formula; symmetry; theory; incompressibility [GPa]
Mg2Pd2Ga intermetallic; Immm; HSE06; 88
AsRb2SbSr2; P4mm; PET-MAD-S 1.6 (machine-learned potential); 18